Computed values

According to r2SCAN, awaruite (FeNi3) has an a-axis lattice constant of 3.513 angstrom. In experiments on it, a = 3.54 Å (L1_2).